We ran PBEsol on Ti2NiAg [Fm-3m] (same cell size and shape as Sc2NiAg) and found that its total magnetic moment per atom is 0.42 μB/atom.